First-principles data

r²SCAN with HSE06 band edges predicts that the tantalum ditelluride/SiGe(110) interface (remark: this method failed its lab check) has a Schottky barrier height for electrons of 0.53 eV and a Schottky barrier height for holes of 0.50 eV. r²SCAN with HSE06 band edges gives VPt on SiGe(001) (remark: this method failed its lab check) a Schottky barrier height for electrons of 0.78 eV and a Schottky barrier height for holes of 0.26 eV. r2SCAN gives the magnesium/aluminum phosphide (001) interface an interfacial energy γ of 0.17 J/m^2. r²SCAN with HSE06 band edges predicts that the hafnium carbide/β-Ga$_2$O$_3$(100) interface (remark: this method failed its lab check) has a Schottky barrier height for electrons of -0.03 eV and a Schottky barrier height for holes of 4.21 eV. r²SCAN+rVV10 predicts that body-centered tetragonal indium(110) on an orthorhombic yttrium orthoaluminate (100) substrate has a d$_{min}$ (film–substrate) of 2.30 Å and an interface dipole potential step ΔV of 0.76 eV. r²SCAN+rVV10 with HSE06 band edges predicts that the corundum-type indium oxide (0001)–tungsten(110) interface has a Schottky barrier height for electrons of -1.15 eV. r²SCAN+rVV10 with HSE06 band edges predicts that the monoclinic gallium(III) sulfide (010)/cubic silicon(100) interface has a valence band lineup (Ga$_2$S$_3$ measured from Si) of -0.62 eV and a conduction band lineup (Ga$_2$S$_3$ measured from Si) of 1.24 eV. r²SCAN+rVV10 predicts that I-42d MgGeP2(110) on I-42d AgGaSe2(110) has an interfacial work of separation of 1.41 J/m^2, a closest approach of atoms across the junction of 2.32 Å and an interfacial dipole shift of -0.21 eV. r²SCAN+rVV10 gives the polar orthorhombic hafnia-type hafnium oxide (210)–iron(110) interface (remark: this method failed a lab check: a work of adhesion's change between two substrates) an interfacial work of separation of 1.77 J/m^2, a min(W$_{sep}$, 2γ_metal) of 1.77 J/m^2 and a contact angle of 112 deg. r²SCAN+rVV10 with HSE06 band edges gives the orthorhombic barium magnesium fluoride (010)/tetragonal cadmium germanium arsenide (110) interface a valence band lineup (BaMgF$_4$ measured from CdGeAs$_2$) of -5.64 eV and a conduction band lineup (BaMgF$_4$ measured from CdGeAs$_2$) of 3.37 eV. r²SCAN+rVV10 gives Pnma CoB(210) on Fd-3m C(100) a d$_{min}$ (film–substrate) of 1.58 Å. r²SCAN with hybrid band edges gives Ho$_{0.5}$Sr$_{0.5}$O$_{1.07}$N$_{0.12}$ on a gallium nitride substrate (remark: a learned potential made the glass; this method failed a lab check: barrier for electrons; 4f levels left out) an electron barrier height of 1.148 eV. r²SCAN+rVV10 with HSE06 band edges predicts that hexagonal PtSn(10$\bar{1}$1) deposited on tetragonal barium hydride iodide (001) (remark: this method failed a lab check: a barrier's change between two metals on one substrate) has a Schottky barrier height for electrons of 1.68 eV and a Schottky barrier height for holes of 1.81 eV. r²SCAN+rVV10 gives cubic zirconia(110) (distorted by relaxation) on a cubic ruthenium aluminide (110) substrate (remark: it rests on a soft mode; an idealized interface; this method failed its lab check) an inverse interfacial capacitance density in the static limit of 0.8 m²/F and an added EOT (electronic + ionic response) of 0.3 Å. r2SCAN predicts that crystalline Nb3MoN4 on amorphous HfSiO4 with 7 O/nm² between them (remark: a learned potential made the glass) has a workfunction of the detached gate metal of 6.405 eV. r2SCAN predicts that the antimony/germanium(111) interface has an interfacial energy γ of 0.35 J/m^2. r²SCAN+rVV10 predicts that P63mc CdS(10-10) on C2/c Y2SiO5(10-1) has an interfacial work of separation of 0.73 J/m^2, a d$_{min}$ (film–substrate) of 2.20 Å and an interface dipole potential step ΔV of 0.36 eV. r²SCAN with hybrid band edges gives La$_{0.9}$Sn$_{0.1}$O$_{1.55}$ on a gallium nitride substrate (remark: a learned potential made the glass; this method failed a lab check: barrier for electrons) an electron barrier height of 1.283 eV. r²SCAN+rVV10 predicts that P63/mmc AuSn(10-11) on I4/mmm CaO2(001) (remark: this method failed a lab check: work of separation) has an interfacial work of separation of 1.64 J/m^2. a dielectric-dependent hybrid with spin–orbit coupling gives SrZr0.25Sn0.75O3/LaScO3 on LaScO3(001) a valence band lineup (SrZr$_{0.25}$Sn$_{0.75}$O$_3$ measured from LaScO$_3$) of -0.584 eV, a calculated bandgap of SrZr$_{0.25}$Sn$_{0.75}$O$_3$ of 5.356 eV and a calculated bandgap of LaScO$_3$ of 6.168 eV. r²SCAN+rVV10 with HSE06 band edges gives the cubic indium arsenide (111)A/trigonal CaMg$_2$As$_2$(0001) interface a valence band lineup (InAs measured from CaMg$_2$As$_2$) of 0.04 eV and a conduction band lineup (InAs measured from CaMg$_2$As$_2$) of -1.51 eV. r²SCAN+rVV10 with HSE06 band edges gives the trigonal hafnium disulfide (0001)/indium monoselenide (0001) [P$\bar{6}$m2] interface a valence band lineup (HfS$_2$ measured from InSe) of -0.89 eV and a conduction band lineup (HfS$_2$ measured from InSe) of -0.14 eV. r²SCAN+rVV10 predicts that monolayer MoTe2 on 1T-TaS2 has a W$_{ad}$ (unrelaxed) of 0.319 J/m^2, an out-of-plane spacing between the 2D layer and the electrode of 3.475 Å, a work function Φ of the contact of 5.187 eV and a vacuum level (VL) shift due to the added sheet of -0.322 eV. r²SCAN+rVV10 predicts that Ir(001) on Ni2Si(210) (Co2Si structure) (remark: this method failed its lab check) has an interfacial work of separation of 5.07 J/m^2, a min(W$_{sep}$, 2γ_metal) of 5.07 J/m^2 and a contact angle of 65 deg.